Calculated properties

According to r2SCAN, Ca2Pd2Au (space group Immm) has a bulk resistivity at room temperature of 9.8 micro-ohm cm.
According to PBEsol, Y3CS2 (space group P-3m1) has a bulk resistivity at room temperature of 22.3 micro-ohm cm.
According to r2SCAN, YSe (space group R3m) has a bulk resistivity at room temperature of 59.9 micro-ohm cm.
At the r2SCAN level, ScAl2C2 (space group P-3m1) shows a bulk resistivity at room temperature of 19.5 micro-ohm cm.
According to r2SCAN, Lu2IrPt (space group Fm-3m) has a bulk resistivity at room temperature of 6.2 micro-ohm cm.
At the r2SCAN level, Zr6TcAs2 (space group P-62m) shows a bulk resistivity at room temperature of 150.2 micro-ohm cm.
According to r2SCAN, ZrTa2Tc2Os (space group Pmma) has a bulk resistivity at room temperature of 5.0 micro-ohm cm.
At the PBEsol level, Co3SnGe2 (space group P6/mmm) shows a bulk resistivity at room temperature of 9.0 micro-ohm cm.